Calculated properties

K2VO(P2O7) (P4bm) | DFT-HSE06 | maximum absolute site-projected moment within V spheres: 0.71 μ_B | maximum absolute site-projected moment within O spheres: 0.10 μ_B